Simulation summary

- NbCuNi6 (Cmmm): HSE06 hybrid DFT volume 11 A^3/atom